G0W0 from r2SCAN, before the exciton predicts that ordered Sn<sub>0.5</sub>Si<sub>0.5</sub>F<sub>3</sub> [R-3m] has a calculated E<sub>g</sub> (G0W0, no excitonic correction) of 8.42 eV.

perturbation theory (r2SCAN) gives Na2AgSb [Cmcm] (temperature: 600, bands: hse06, carriers: electrons, doping: 19) a high-frequency dielectric constant ε<sub>∞</sub> used in the AMSET calculation of 10.4.

self-consistent phonons (a learned potential corrected by r2SCAN+U, on DFT's structure as the potential relaxed it when warm) gives WNbKO<sub>6</sub> [Ima2] a lattice vibrational free energy F<sub>ph</sub>(600 K) within SCPH (MLFF corrected to r2SCAN+U) of -58.5 meV/atom, a volume per atom at 600 K from SCPH with an r2SCAN+U-corrected potential of 15.74 Å³ per atom and an anharmonicity score at 600 K from SCPH using a potential corrected to the r2SCAN+U level of 0.39.

HSE06, intrinsic part, bands filled at 300 K predicts that BiSbTe [P3m1] has a spin Hall conductivity (HSE06) of 536 ħ/e S/cm and a σ<sub>SH</sub> (HSE06, spin ∥ spin current) of 268 ħ/e S/cm.

r²SCAN gives Fe<sub>3</sub>ReSi<sub>4</sub> [Im-3m] a ΔH<sub>f</sub> of -0.15 eV per atom.

r²SCAN gives Zn<sub>2</sub>CdMgSb<sub>4</sub> [P2<sub>1</sub>] a magnetic moment per atom of 0.00 μ_B/atom.

HSE gives CoBO<sub>3</sub> [Pbca] a calculated minimum direct band gap of 3.75 eV.

Boltzmann equation in PET-MAD, on a structure that the potential relaxed and DFT didn't predicts that KNaLiP9 [P1] (temperature: 300) has a coherence (tunnelling) conductivity normalised to total κ<sub>L</sub> at 300 K (BTE, MLIP force constants) of 61.15 %, a relative contribution of four-phonon processes to the scattering of heat-carrying modes at 300 K, from the Boltzmann transport equation with a machine-learned potential of 18.0 %, a phonon mean free path at 50% cumulative lattice thermal conductivity at 300 K (BTE, machine-learning potential) of 4.0 nm, a lattice thermal conductivity κ<sub>a</sub> at 300 K (Boltzmann transport, ML potential) of 0.31 W/mK, a κ<sub>L</sub> along b at 300 K (BTE, MLIP) of 0.27 W/mK and a c-axis lattice thermal conductivity at 300 K from the Boltzmann transport equation with a machine-learned potential of 0.31 W/mK.